[DFT-LDA] bilayer of GaSe-type Ga2SSe (Se-Ga-Ga-S from the bottom) on GaS in AbbA BccB stacking, sites labeled bottom to top, uppercase for anions and lowercase for cations, strained to the same lattice parameter (remark: not checked against measurements): vdW gap d_vdW (atomic plane to atomic plane) = 3.104 Å, electrostatic potential offset between vacuum plateaus (top minus bottom) = -219.3 mV, interlayer shear mode of rigid layers = 14.8 cm^-1, rigid-layer breathing mode frequency = 27.9 cm^-1
[rev-vdW-DF2] stack of two MoSSe monolayers with opposing dipoles (Se-Mo-S/S-Mo-Se) in the AbA BcB arrangement, with -4% biaxial strain applied, stacking notation starts at the bottom, capitals mark anions (remark: not checked against measurements; sensitive to the choice of valence shells): vdW gap d_vdW (atomic plane to atomic plane) = 3.042 Å
[optB86b-vdW] bilayer of H-WSeTe (Se-W-Te from the bottom) on H-WSeTe (Te-W-Se from the bottom) in AbA BcB stacking, stacking notation starts at the bottom, capitals mark anions (remark: not checked against measurements; sensitive to the choice of valence shells): vdW gap d_vdW (atomic plane to atomic plane) = 3.115 Å
[DFT-LDA] two-layer HfSSe on HfSe2 heterostructure in the AbC AcB stacking, with S-Hf-Se sequence from the bottom in the top layer, sites labeled bottom to top, uppercase for anions and lowercase for cations, strained to the same lattice parameter (remark: not checked against measurements; rough, as the gap is nearly or fully closed): vdW gap d_vdW (atomic plane to atomic plane) = 2.937 Å, electrostatic potential offset between vacuum plateaus (top minus bottom) = 25.1 mV, interlayer shear mode of rigid layers = 11.7 cm^-1, rigid-layer breathing mode frequency = 28.7 cm^-1